DFT results

a (10-1)-oriented CsK2SnBS5 surface in P-1, #2 was studied in r2SCAN+rVV10, where its energy of adsorption of H2O using the density functional chosen for this attempt equals -0.68 eV.
Within DFT (r2SCAN), a (001)-oriented BaAl2ZrO6 surface in P-1, #2 is found to have an energy of adsorption of H2O using the density functional chosen for this attempt of -0.64 eV.
Cd6ZnSb2Te4 in C2/c, #15 was studied in r2SCAN+rVV10, where its energy of adsorption of H2O using the density functional chosen for this attempt equals -0.69 eV.
Within r2SCAN+rVV10, a (010)-oriented CsAgHg2Si2Te6 surface in P-1, #2 is found to have an energy of adsorption of H2O using the density functional chosen for this attempt of -0.47 eV.